First-principles data

low-density a-InGaZnO<sub>4</sub> model with ρ = 4.75 g·cm⁻³, In atom (bonded to 5 O; 3.69 Å from the defect) at an O vacancy (charge +2; the missing O was bonded to 1 In, 1 Ga and 1 Zn; nearest metals Ga at 2.1 Å, In at 2.5 Å, Zn at 2.5 Å, In at 3.3 Å and Ga at 3.4 Å)
functional: HSE06 on r2SCAN geometries
remark: such values missed their lab check, which had only other elements; a learned potential made the glass; the sign means little, as η is near 1
¹¹⁵In NMR quadrupolar coupling parameter C_Q: -143 MHz